Simulation summary

Compound, Method, Remark, log₁₀ of the rate coefficient in cm³ molecule⁻¹ s⁻¹ at 100 °C in the high-pressure limit, log₁₀ of the rate coefficient in cm³ molecule⁻¹ s⁻¹ at 200 °C in the high-pressure limit, log₁₀ of the rate coefficient in cm³ molecule⁻¹ s⁻¹ at 300 °C in the high-pressure limit, log₁₀ of the rate coefficient in cm³ molecule⁻¹ s⁻¹ at 400 °C in the high-pressure limit
the gas-phase ligand exchange MoHCl4 + SiH4 → MoH2Cl3 + SiH3Cl, transition-state theory with Eckart tunneling on CCSD(T)//ωB97X-D3(BJ) (ωB97X-V for some structures), "not checked against measurements; its basis overbinds saddles with such heavy atoms, so the barrier is probably too low", -20.2, -18.8, -17.9, -17.2